Relaxed structures from a DFT study of Hf on Si's site at the perfect screw dislocation in Si (Fd-3m)

They can include metastable forms and reference structures, such as a clean host or a free molecule. Learned potentials proposed many of the starting structures, and made any amorphous part.

The defect in the dipole's cell (HfSi575), relaxed in r2SCAN:
576
Lattice="20.3435 -18.8596 1.9249 19.8426 18.8596 -1.9245 0 0 15.3992" pbc="T T T"
Si 28.885 9.814 -0.956
Si 13.288 8.966 -0.687
Si 26.652 9.072 -0.733
Si 13.281 6.611 -0.624
Si 15.507 9.773 -0.55
Si 24.412 13.007 -0.574
Si 17.763 5.877 -0.459
Si 24.436 5.926 -0.531
Si 19.973 9.039 -0.491
Si 22.194 9.844 -0.534
Si 15.505 12.13 -0.518
Si 22.188 12.202 -0.484
Si 19.981 6.683 -0.449
Si 17.723 12.932 -0.443
Si 17.791 3.523 -0.319
Si 17.702 15.286 -0.312
Si 19.913 16.102 -0.291
Si 13.569 -0.451 0.049
Si 15.733 0.369 -0.028
Si 39.063 0.385 0.008
Si 19.852 18.453 -0.045
Si 5.597 0.44 0.08
Si 28.79 0.541 0.287
Si 24.665 -3.473 0.397
Si 13.502 -2.81 0.359
Si 5.488 2.784 0.358
Si 34.518 3.463 0.39
Si 26.883 -2.675 0.542
Si 32.3 2.644 0.512
Si 11.318 -3.702 0.643
Si 7.72 3.509 0.608
Si 11.304 -6.021 0.718
Si 7.714 5.884 0.706
Si 29.148 -6.669 0.841
Si 30.012 6.67 0.846
Si 30.014 9.028 0.921
Si 9.053 -6.687 1.043
Si 9.933 9.018 0.974
Si 9.929 6.654 1.052
Si 31.363 -5.9 1.187
Si 27.749 3.686 1.246
Si 27.76 6.005 1.171
Si 12.167 9.762 1.193
Si 25.543 9.847 1.24
Si 31.354 -3.525 1.282
Si 14.41 5.847 1.348
Si 25.545 12.21 1.3
Si 6.763 -2.665 1.378
Si 12.204 2.679 1.35
Si 16.632 6.646 1.441
Si 23.322 6.707 1.405
Si 16.627 9.002 1.391
Si 23.316 9.064 1.373
Si 18.847 9.806 1.433
Si 14.383 12.913 1.395
Si 4.546 -3.49 1.5
Si 33.585 -2.803 1.531
Si 25.565 2.796 1.53
Si 14.424 3.489 1.493
Si 21.103 5.903 1.483
Si 18.839 12.161 1.476
Si 21.056 12.966 1.465
Si 10.285 -0.549 1.602
Si 18.915 2.737 1.639
Si 21.126 3.548 1.616
Si 21.029 15.319 1.605
Si 33.474 -0.459 1.809
Si 25.5 0.438 1.84
Si 23.335 -0.378 1.919
Si 2.203 0.401 1.909
Si 12.404 0.355 1.883
Si 18.988 0.387 1.904
Si 35.699 0.358 1.909
Si 16.779 -0.426 1.954
Si 6.677 -0.341 2.027
Si 19.159 -16.122 2.18
Si 21.381 -15.325 2.217
Si 21.278 -3.538 2.211
Si 16.828 -2.778 2.186
Si 21.362 -12.974 2.349
Si 14.617 -3.587 2.29
Si 23.491 -2.719 2.257
Si 35.654 2.702 2.264
Si 4.365 3.571 2.286
Si 16.871 -12.227 2.378
Si 23.577 -12.146 2.408
Si 19.076 -6.666 2.353
Si 14.627 -5.942 2.421
Si 21.31 -5.892 2.354
Si 14.649 -13.031 2.466
Si 16.803 -9.868 2.457
Si 23.643 -9.787 2.489
Si 18.97 -9.002 2.549
Si 25.802 -6.621 2.519
Si 10.154 -2.773 2.51
Si 12.404 -9.09 2.625
Si 25.845 -8.978 2.611
Si 12.413 -6.742 2.631
Si 28.048 -3.489 2.587
Si 31.149 3.479 2.557
Si 28.037 -5.857 2.706
Si 8.814 2.868 2.655
Si 31.145 5.844 2.697
Si 28.803 0.561 2.809
Si 8.711 0.562 2.93
Si 28.886 9.828 2.901
Si 7.933 -5.869 3.035
Si 11.061 5.851 3.045
Si 32.512 -6.747 3.11
Si 28.902 2.866 3.086
Si 26.658 9.072 3.145
Si 7.946 -3.5 3.153
Si 30.253 -2.768 3.23
Si 11.062 3.484 3.183
Si 13.285 6.637 3.232
Si 26.659 6.715 3.158
Si 13.281 8.999 3.169
Si 24.437 5.932 3.329
Si 15.507 9.781 3.3
Si 22.19 9.836 3.312
Si 15.499 12.138 3.332
Si 24.41 12.992 3.264
Si 34.714 -3.591 3.449
Si 17.757 5.869 3.388
Si 19.976 6.676 3.397
Si 19.97 9.032 3.355
Si 22.187 12.193 3.363
Si 17.718 12.941 3.408
Si 3.397 -2.726 3.483
Si 15.563 2.701 3.475
Si 17.78 3.513 3.525
Si 24.454 3.578 3.455
Si 17.694 15.296 3.541
Si 36.926 -2.786 3.552
Si 22.244 2.77 3.563
Si 19.906 16.106 3.563
Si 26.769 -0.34 3.712
Si 3.246 -0.389 3.823
Si 36.875 -0.432 3.782
Si 15.604 0.36 3.83
Si 22.291 0.42 3.832
Si 39.082 0.383 3.833
Si 19.833 18.456 3.828
Si 13.379 -0.458 3.93
Si 20.101 -0.398 3.859
Si 5.408 0.434 3.899
Si 32.499 0.356 3.857
Si 22.504 -16.114 4.11
Si 18.03 -15.347 4.138
Si 17.943 -3.545 4.135
Si 20.162 -2.749 4.106
Si 30.381 -0.546 4.138
Si 24.638 -3.485 4.244
Si 13.488 -2.802 4.208
Si 5.476 2.793 4.211
Si 18.003 -12.991 4.278
Si 24.693 -12.933 4.337
Si 20.223 -12.181 4.265
Si 20.225 -9.823 4.346
Si 15.75 -6.724 4.334
Si 22.443 -6.654 4.303
Si 17.963 -5.893 4.267
Si 34.518 3.487 4.251
Si 13.53 -12.244 4.438
Si 15.707 -9.084 4.391
Si 22.451 -9.012 4.357
Si 24.666 -5.847 4.397
Si 26.858 -2.664 4.362
Si 32.296 2.68 4.39
Si 26.918 -12.151 4.511
Si 13.502 -9.891 4.519
Si 26.949 -9.795 4.543
Si 11.256 -3.526 4.458
Si 7.661 3.683 4.497
Si 11.262 -5.901 4.555
Si 7.674 6.002 4.573
Si 29.155 -6.683 4.698
Si 30.013 6.65 4.689
Si 29.168 -9.042 4.782
Si 9.946 9.025 4.833
Si 30.002 9.014 4.771
Si 9.047 -6.668 4.902
Si 9.927 6.667 4.899
Si 31.406 -6.019 5.022
Si 27.799 5.883 5.036
Si 31.416 -3.7 5.096
Si 27.808 3.509 5.132
Si 12.171 9.779 5.075
Si 25.525 9.871 5.088
Si 6.773 -2.699 5.197
Si 12.214 2.65 5.228
Si 14.41 5.835 5.194
Si 16.63 9 5.238
Si 23.309 9.066 5.224
Si 25.529 12.223 5.155
Si 4.554 -3.512 5.336
Si 14.432 3.474 5.345
Si 21.095 5.907 5.332
Si 16.633 6.642 5.29
Si 23.312 6.709 5.257
Si 18.851 9.805 5.28
Si 18.844 12.162 5.321
Si 14.385 12.914 5.255
Si 21.064 12.969 5.312
Si 33.6 -2.811 5.38
Si 25.577 2.786 5.381
Si 21.04 15.325 5.449
Si 8.692 0.531 5.451
Si 18.906 2.739 5.485
Si 21.117 3.553 5.463
Si 33.664 -0.453 5.69
Si 6.574 -0.375 5.73
Si 18.966 0.388 5.731
Si 25.688 0.442 5.658
Si 16.774 -0.422 5.761
Si 23.463 -0.372 5.76
Si 2.198 0.41 5.803
Si 35.83 0.361 5.767
Si 12.3 0.325 5.876
Si 19.166 -16.127 6.023
Si 21.379 -15.319 6.046
Si 16.817 -2.769 6.034
Si 14.61 -3.591 6.136
Si 21.289 -3.527 6.064
Si 23.506 -2.714 6.115
Si 35.675 2.701 6.105
Si 4.359 3.573 6.14
Si 21.355 -12.961 6.176
Si 16.88 -12.212 6.226
Si 19.092 -6.69 6.189
Si 21.313 -5.884 6.203
Si 14.658 -13.015 6.324
Si 23.574 -12.154 6.257
Si 16.873 -9.855 6.278
Si 23.571 -9.796 6.295
Si 19.1 -9.049 6.253
Si 14.627 -5.946 6.262
Si 25.8 -9.015 6.426
Si 12.402 -6.731 6.434
Si 25.79 -6.652 6.361
Si 28.01 -3.5 6.407
Si 8.825 2.752 6.362
Si 31.121 3.481 6.435
Si 12.383 -9.089 6.457
Si 28.015 -5.867 6.548
Si 10.162 -2.883 6.504
Si 31.131 5.85 6.554
Si 30.36 -0.579 6.658
Si 28.873 9.815 6.745
Si 10.267 -0.578 6.781
Si 7.915 -5.863 6.894
Si 30.258 -2.885 6.935
Si 11.046 5.845 6.888
Si 32.507 -6.726 7.01
Si 7.915 -3.498 7.033
Si 11.032 3.478 7.006
Si 26.648 6.724 6.96
Si 13.295 8.966 7.013
Si 26.644 9.072 6.968
Si 28.914 2.756 7.078
Si 13.282 6.611 7.076
Si 15.511 9.773 7.149
Si 24.411 13.007 7.126
Si 17.763 5.879 7.24
Si 24.434 5.926 7.169
Si 19.973 9.04 7.208
Si 22.194 9.844 7.166
Si 15.506 12.13 7.181
Si 22.188 12.202 7.216
Si 34.711 -3.592 7.305
Si 3.418 -2.73 7.32
Si 15.578 2.716 7.333
Si 24.448 3.571 7.299
Si 19.981 6.684 7.251
Si 17.724 12.932 7.256
Si 36.92 -2.784 7.413
Si 22.236 2.767 7.403
Si 17.79 3.526 7.38
Si 17.702 15.286 7.386
Si 19.913 16.1 7.407
Si 32.394 0.322 7.561
Si 22.287 0.414 7.634
Si 3.378 -0.39 7.67
Si 13.568 -0.449 7.748
Si 20.08 -0.401 7.684
Si 26.665 -0.371 7.706
Si 36.873 -0.435 7.681
Si 15.729 0.378 7.671
Si 39.063 0.383 7.707
Si 19.852 18.451 7.652
Si 5.599 0.438 7.777
Si 20.152 -2.751 7.95
Si 22.491 -16.095 7.959
Si 18.042 -15.34 7.982
Si 17.94 -3.56 7.972
Si 28.784 0.532 7.986
Si 18.013 -12.986 8.122
Si 20.232 -12.181 8.109
Si 22.439 -6.662 8.15
Si 17.963 -5.918 8.104
Si 24.645 -3.504 8.097
Si 13.499 -2.808 8.059
Si 5.49 2.784 8.055
Si 34.524 3.469 8.088
Si 24.69 -12.93 8.195
Si 20.225 -9.825 8.156
Si 15.747 -9.082 8.218
Si 22.446 -9.019 8.203
Si 15.744 -6.724 8.183
Si 24.662 -5.862 8.243
Si 26.866 -2.695 8.239
Si 32.305 2.647 8.21
Si 13.521 -12.231 8.288
Si 13.516 -9.866 8.35
Si 11.315 -3.7 8.344
Si 7.721 3.508 8.306
Si 26.906 -12.129 8.406
Si 26.914 -9.778 8.4
Si 11.301 -6.019 8.418
Si 7.715 5.882 8.403
Si 29.148 -6.67 8.541
Si 30.01 6.668 8.545
Si 29.15 -9.034 8.621
Si 30.006 9.027 8.616
Si 9.05 -6.686 8.744
Si 9.938 9.017 8.669
Si 9.929 6.653 8.751
Si 31.362 -5.901 8.887
Si 27.748 3.683 8.945
Si 27.759 6.002 8.871
Si 12.171 9.761 8.891
Si 25.541 9.848 8.941
Si 31.353 -3.527 8.982
Si 14.41 5.848 9.049
Si 25.543 12.212 9.001
Si 6.762 -2.665 9.078
Si 12.204 2.68 9.051
Si 16.633 6.647 9.141
Si 23.322 6.708 9.106
Si 16.629 9.003 9.092
Si 23.315 9.064 9.074
Si 18.848 9.806 9.134
Si 14.383 12.911 9.094
Si 4.545 -3.49 9.2
Si 33.584 -2.804 9.231
Si 25.564 2.794 9.229
Si 14.424 3.491 9.195
Si 21.103 5.904 9.183
Si 18.839 12.162 9.176
Si 21.057 12.967 9.165
Si 10.284 -0.548 9.302
Si 18.915 2.739 9.338
Si 21.126 3.549 9.316
Si 21.029 15.32 9.305
Si 33.473 -0.46 9.508
Si 25.499 0.435 9.539
Si 16.776 -0.417 9.649
Si 23.334 -0.381 9.617
Si 2.205 0.393 9.593
Si 12.403 0.356 9.583
Si 18.987 0.389 9.603
Si 35.698 0.357 9.608
Si 6.676 -0.34 9.726
Si 19.159 -16.125 9.877
Si 21.371 -15.312 9.898
Si 21.277 -3.538 9.908
Si 16.823 -2.766 9.875
Si 21.348 -12.955 10.028
Si 19.087 -6.698 10.036
Si 21.305 -5.892 10.048
Si 14.616 -3.586 9.988
Si 23.488 -2.723 9.955
Si 35.654 2.7 9.963
Si 4.365 3.57 9.981
Si 16.878 -12.221 10.07
Si 23.566 -12.148 10.109
Si 16.87 -9.863 10.126
Si 23.569 -9.79 10.146
Si 19.095 -9.059 10.061
Si 14.627 -5.942 10.118
Si 14.654 -13.027 10.162
Si 25.793 -6.627 10.215
Si 10.152 -2.772 10.211
Si 12.394 -9.09 10.314
Si 25.791 -8.983 10.28
Si 12.411 -6.741 10.329
Si 28.04 -3.495 10.284
Si 31.15 3.478 10.254
Si 28.03 -5.863 10.404
Si 8.814 2.868 10.355
Si 31.146 5.843 10.394
Si 28.801 0.559 10.507
Si 8.71 0.562 10.631
Si 28.887 9.828 10.6
Si 7.932 -5.867 10.735
Si 11.061 5.851 10.745
Si 32.511 -6.748 10.809
Si 28.903 2.864 10.784
Si 26.658 9.072 10.845
Si 7.945 -3.498 10.854
Si 30.248 -2.773 10.928
Si 11.062 3.484 10.883
Si 13.285 6.637 10.933
Si 26.66 6.715 10.857
Si 13.281 8.999 10.869
Si 24.437 5.932 11.028
Si 15.507 9.781 11
Si 22.19 9.837 11.014
Si 15.499 12.137 11.032
Si 24.408 12.997 10.965
Si 34.712 -3.594 11.148
Si 17.757 5.87 11.089
Si 19.976 6.677 11.097
Si 19.97 9.033 11.056
Si 22.187 12.194 11.063
Si 17.718 12.94 11.108
Si 3.396 -2.722 11.182
Si 15.563 2.702 11.175
Si 17.78 3.514 11.226
Si 24.454 3.578 11.154
Si 17.694 15.296 11.241
Si 36.925 -2.79 11.25
Si 22.244 2.77 11.262
Si 19.905 16.106 11.263
Si 26.768 -0.341 11.411
Si 3.243 -0.382 11.52
Si 36.873 -0.438 11.48
Si 15.604 0.36 11.529
Si 22.291 0.42 11.53
Si 39.08 0.378 11.531
Si 19.832 18.456 11.528
Si 13.379 -0.457 11.63
Si 20.101 -0.398 11.557
Si 5.407 0.435 11.598
Si 32.496 0.353 11.556
Si 22.508 -16.125 11.779
Si 18.03 -15.35 11.836
Si 17.941 -3.54 11.81
Si 20.161 -2.748 11.802
Si 30.378 -0.55 11.836
Si 17.958 -5.884 11.933
Si 24.637 -3.485 11.943
Si 13.488 -2.802 11.907
Si 5.474 2.794 11.908
Si 34.515 3.482 11.949
Si 18.004 -12.993 11.972
Si 24.691 -12.934 12.034
Si 20.224 -12.187 11.961
Si 20.222 -9.826 11.971
Si 15.75 -6.725 12.031
Si 22.44 -6.655 11.997
Si 13.532 -12.245 12.132
Si 15.718 -9.085 12.051
Si 22.444 -9.013 12.054
Si 24.664 -5.848 12.095
Si 26.857 -2.665 12.061
Si 32.294 2.677 12.088
Si 26.916 -12.151 12.205
Si 13.509 -9.892 12.19
Si 26.936 -9.796 12.209
Si 11.257 -3.526 12.157
Si 7.659 3.685 12.194
Si 11.262 -5.901 12.254
Si 7.673 6.004 12.27
Si 29.151 -6.685 12.394
Si 30.016 6.651 12.387
Si 29.158 -9.043 12.463
Si 9.937 9.026 12.524
Si 30.012 9.014 12.464
Si 9.048 -6.668 12.601
Si 9.925 6.668 12.597
Si 31.402 -6.024 12.72
Si 27.802 5.884 12.734
Si 31.411 -3.706 12.794
Si 27.811 3.51 12.83
Si 12.165 9.778 12.771
Si 25.528 9.871 12.788
Si 6.773 -2.697 12.898
Si 12.214 2.65 12.928
Si 14.409 5.834 12.895
Si 16.628 9 12.939
Si 23.311 9.066 12.924
Si 25.53 12.224 12.854
Si 4.552 -3.506 13.037
Si 14.433 3.472 13.047
Si 21.096 5.907 13.032
Si 16.632 6.641 12.99
Si 23.313 6.709 12.957
Si 18.85 9.805 12.981
Si 18.843 12.162 13.022
Si 14.384 12.913 12.954
Si 21.063 12.97 13.012
Si 33.594 -2.821 13.078
Si 25.579 2.789 13.08
Si 21.04 15.327 13.149
Si 8.691 0.532 13.151
Si 18.906 2.738 13.184
Si 21.117 3.552 13.163
Si 33.655 -0.466 13.388
Si 6.572 -0.373 13.431
Si 18.967 0.386 13.43
Si 25.691 0.446 13.357
Si 16.776 -0.429 13.458
Si 23.465 -0.368 13.458
Si 35.819 0.34 13.465
Si 2.197 0.411 13.505
Si 12.3 0.325 13.577
Si 19.163 -16.133 13.722
Si 21.393 -15.363 13.717
Si 16.821 -2.779 13.724
Si 21.377 -13.021 13.836
Si 18.994 -8.967 13.767
Si 14.612 -3.592 13.833
Si 21.292 -3.523 13.762
Si 23.51 -2.708 13.814
Si 35.653 2.673 13.806
Si 4.36 3.571 13.839
Si 16.878 -12.216 13.919
Si 19.076 -6.637 13.862
Si 21.317 -5.88 13.897
Si 14.657 -13.018 14.021
Si 23.576 -12.161 13.959
Si 16.83 -9.857 13.958
Si 23.603 -9.801 13.972
Si 14.626 -5.947 13.959
Si 12.397 -9.09 14.143
Si 25.822 -9.018 14.105
Si 12.404 -6.732 14.131
Si 25.79 -6.651 14.058
Si 28.01 -3.499 14.107
Si 8.822 2.755 14.061
Si 31.124 3.483 14.134
Si 28.015 -5.867 14.246
Si 10.163 -2.883 14.204
Si 31.134 5.852 14.253
Si 30.358 -0.579 14.357
Si 10.267 -0.577 14.48
Si 7.916 -5.863 14.593
Si 30.258 -2.885 14.633
Si 11.044 5.846 14.587
Si 32.505 -6.727 14.708
Si 7.916 -3.498 14.732
Si 11.03 3.479 14.705
Si 26.651 6.724 14.659
Si 28.918 2.762 14.777
Si 34.71 -3.594 15.004
Si 3.416 -2.724 15.023
Si 15.58 2.709 15.033
Si 24.449 3.572 14.998
Si 36.92 -2.786 15.113
Si 22.237 2.767 15.103
Si 32.392 0.319 15.261
Si 22.287 0.415 15.334
Si 3.374 -0.382 15.377
Si 20.081 -0.403 15.384
Si 26.672 -0.357 15.405
Si 36.873 -0.436 15.381
Si 20.154 -2.753 15.65
Si 22.491 -16.096 15.66
Si 18.012 -15.376 15.683
Si 17.939 -3.559 15.672
Si 17.97 -13.033 15.822
Si 20.225 -12.412 15.774
Si 17.958 -5.915 15.803
Si 24.696 -12.932 15.895
Hf 20.25 -9.828 15.858
Si 15.739 -9.078 15.918
Si 22.678 -8.933 15.938
Si 15.74 -6.721 15.883
Si 22.475 -6.606 15.85
Si 24.691 -5.821 15.943
Si 13.523 -12.23 15.987
Si 13.514 -9.865 16.049
Si 26.91 -12.128 16.106
Si 26.917 -9.777 16.099
Si 29.152 -9.033 16.319
